## yttrium orthochromite (YCrO3) (Pnma, #62), +3.6% shear strain between [100] and [001]
PBE+U results
remark: not the ground state
magnetization M: 0.60 Bohr magnetons per atom